gaseous SnBr3I⁻, doublet, anion of: tribromoiodotin by ωB97X-D3(BJ) → largest Br-Sn-I angle 139 degrees